r2SCAN meta-GGA predicts that Ba2Au6SiBi (space group R-3m) has an interband ε2 (0.5 eV) of 46, an interband ε2 (0.75 eV) of 34, an interband ε2 (1 eV) of 27, an interband ε2 (1.25 eV) of 32, an interband ε2 (1.5 eV) of 26 and an interband ε2 (2 eV) of 18.
r2SCAN meta-GGA predicts that NdRuSi (space group P4/nmm) has an interband ε2 (3 eV) of 10 and an interband ε2 (5 eV) of 10.
r2SCAN meta-GGA gives LaMgPt (space group P-62m) an interband ε2 (3 eV) of 7.4 and an interband ε2 (5 eV) of 7.0.
r2SCAN meta-GGA gives ScTiRhPt (space group F-43m) an interband ε2 (0.5 eV) of 66, an interband ε2 (0.75 eV) of 38, an interband ε2 (1 eV) of 25, an interband ε2 (1.25 eV) of 15, an interband ε2 (1.5 eV) of 12 and an interband ε2 (2 eV) of 6.4.
r2SCAN meta-GGA predicts that YNi4Si (space group Cmmm) has an interband ε2 (0.5 eV) of 99, an interband ε2 (0.75 eV) of 63, an interband ε2 (1 eV) of 42, an interband ε2 (1.25 eV) of 33, an interband ε2 (1.5 eV) of 24 and an interband ε2 (2 eV) of 16.
r2SCAN meta-GGA predicts that Zr (space group R-3m) has an interband ε2 (0.5 eV) of 66, an interband ε2 (0.75 eV) of 67, an interband ε2 (1 eV) of 53, an interband ε2 (1.25 eV) of 35, an interband ε2 (1.5 eV) of 27 and an interband ε2 (2 eV) of 24.
r2SCAN+U predicts that Sr3Mn2GaO9 (space group P-3m1) has an interband ε2 (3 eV) of 2.6 and an interband ε2 (5 eV) of 3.5.
r2SCAN meta-GGA gives Mg3Pd3Ga (space group R-3m) an interband ε2 (3 eV) of 7.1 and an interband ε2 (5 eV) of 4.4.